Simulation summary

2H-CuO2Y by vdW-DF-cx (remark: doubtful) → harmonic average of the effective mass of holes over crystal directions 1.705 m_e
CsCu2I4Tl (space group I222) by r²SCAN → harmonic average of the effective mass of holes over crystal directions 5.311 m_e
BaNb2O6 (space group Pmma), +1.2% (001) biaxial strain by PBEsol (remark: doubtful) → harmonic average of the effective mass of holes over crystal directions 2.226 m_e
BGaN2 (space group P-4m2), under uniaxial strain of -1% in the [110] direction by SCAN+rVV10 (remark: doubtful: the result may have an error that comes from the set-up or the analysis) → harmonic average of the effective mass of holes over crystal directions 0.576 m_e
AlB5N4P2 (space group R3), -0.5% (0001) biaxial strain by AM05 → harmonic average of the effective mass of holes over crystal directions 0.813 m_e
Ga6OS2Se6 (space group Imm2), in the Al6S2OSe6 lattice by HLE16 (remark: doubtful) → harmonic average of the effective mass of holes over crystal directions 2.618 m_e
NiO3Zr (space group R-3) by PBEsol (remark: doubtful) → harmonic average of the effective mass of holes over crystal directions 3.609 m_e
monoclinic O3Y2 (space group C2/m), under 5 GPa by GLLB-SC (remark: doubtful) → harmonic average of the effective mass of holes over crystal directions 1.827 m_e
NbO10SbTa2 (space group Pm) by PBEsol (remark: doubtful) → harmonic average of the effective mass of holes over crystal directions 4.389 m_e
F5Nb (space group P4/n), under 3 GPa by HSE06+D3 (remark: doubtful) → harmonic average of the effective mass of holes over crystal directions 6.919 m_e
H8PbSr2 (space group C2/m) by OFR2 (remark: doubtful) → harmonic average of the effective mass of holes over crystal directions 4.612 m_e
Al4As4HgS (space group R3m), in the HgGa4As4S lattice by PBEsol → harmonic average of the effective mass of holes over crystal directions 0.222 m_e
CsRbLi2Cd2Te4 (space group C222) by PBEsol → harmonic average of the effective mass of holes over crystal directions 0.395 m_e, G_Hill 11.67 GPa, Young's modulus (Voigt–Reuss–Hill average) 29.40 GPa, Hill-averaged Poisson ratio 0.260, polycrystalline longitudinal elastic wave velocity vl 2.674 km s⁻¹
ClHRb2 (space group P4/mmm) by PBEsol → harmonic average of the effective mass of holes over crystal directions 1.394 m_e, G_Hill 8.53 GPa, Young's modulus (Voigt–Reuss–Hill average) 21.52 GPa, C11 25.81 GPa, C12 14.28 GPa
Al2Ga2N7Sc3 (space group R3m) by BEEF-vdW → harmonic average of the effective mass of holes over crystal directions 0.596 m_e
Br6RbTa (space group R-3m) by SCAN → harmonic average of the effective mass of holes over crystal directions 1.854 m_e